amorphous InGaZnO4, O atom (neighbours Ga at 1.85 Å (which has 4 O), Ga at 1.89 Å (4 O), Zn at 1.93 Å (4 O)), defect-free, quenched sample 5, 1 eV broadening, energy scale calibrated to ZnO's measured peak by r2SCAN with half a core hole (remark: not checked against measurements; a learned potential made the glass) => O K-edge XAS cross section at the maximum of the sole peak 1.38 Mb